We ran r2SCAN+rVV10 on RbCoO$_{2}$(01-12) surface [R-3m] (treated as non-magnetic) and found that its E$_{surf}$ is 0.88 J m-2.

When a hydrogen interstitial defect in theta-copper dialuminide is calculated with r²SCAN, the interstitial hydrogen binding energy is -0.37 eV, the volume occupied by a single inserted H atom is 5.8 Å3 and the net spin moment change of the simulation cell after inserting one hydrogen atom is 0.00 μ_B.